Computed values

With r2SCAN+rVV10, we obtain for a neutral B interstitial in Mg4Zn3 [R-3] (28-atom cell, Zn-rich) (remark: doubtful) a ΔE_f of 1.72 eV.